Computed values

DFT-r2SCAN gives Ti2V3Al2 [C2/m, monoclinic] a net spin moment of 0.0 μ_B/atom.

r2SCAN+U+rVV10 gives MnOCl (manganese(III) oxychloride) [P21/m, monoclinic] a net spin moment of 0.0 μ_B/atom.